Simulation summary

compound, symmetry, functional, remark, result
CmSBr, Pmmn, r2SCAN+rVV10, -, ρ_calc 6.59 g/cm³; E_hull (compound itself excluded from the hull) 49 meV atom⁻¹; atomisation energy per atom 5.05 eV atom⁻¹
Pd₃TiS₄ (310), "Pm3̄n, no. 223", PBEsol, perhaps lowered by a distortion, surface energy σ 0.4 J/m2
Y₂MoO₅(O₂), "Cc, no. 9", r2SCAN+rVV10, -, ρ_calc 5.14 g/cm³; E_hull (compound itself excluded from the hull) 112 meV atom⁻¹; atomisation energy per atom 6.29 eV atom⁻¹
Ti3B, P21/m, r2SCAN, -, atomic volume 14 Å³ per atom
AgGeAsO₆, "P312, no. 149", r2SCAN, -, atomic volume 10 Å³ per atom
Sr₄C₃, "P4/mmm, no. 123", r2SCAN, -, ρ_calc 2.87 g/cm³; atomisation energy per atom 4.19 eV atom⁻¹; DOS(E_F) 0.34 per eV per atom
BiPtTiO₆, "P2₁2₁2, no. 18", r2SCAN+rVV10, -, atomic volume 12 Å³ per atom
Mo₃Ge₂, "P4₁32, no. 213", r2SCAN, -, computed bandgap 0.0 eV
MnGeS3, I-42d, r2SCAN+rVV10, -, maximum on-site magnetic moment 4.12 μ_B; magnetisation μ_0M 0.00 T; FM stabilisation energy against the most favourable competing order -113 meV per magnetic atom
K₄TlAgS₄, "I222, no. 23", r2SCAN, -, ρ_calc 3.38 g/cm³; E_hull (compound itself excluded from the hull) 24 meV atom⁻¹; atomisation energy per atom 2.98 eV atom⁻¹
CaCuO₂, "C2, no. 5", r2SCAN+U, -, shear elastic modulus 28 GPa; Young modulus 76 GPa
Sr10Mg5WMo4O30, P-1, r2SCAN, -, ρ_calc 5.52 g/cm³; E_hull (compound itself excluded from the hull) 0 meV atom⁻¹; atomisation energy per atom 5.77 eV atom⁻¹